DFT results

A neutral tantalum monovacancy in TaCu3Zn2 [P4/mmm] (24-atom supercell) was studied in r2SCAN+SOC, where its electronic DOS in a window of about ±0.4 eV centered on the Fermi energy equals 0.430 states/eV per atom.
Within r2SCAN-L, HfZrTi2Si8 [Pmm2] is found to have an electronic DOS in a window of about ±0.4 eV centered on the Fermi energy of 0.279 states/eV per atom.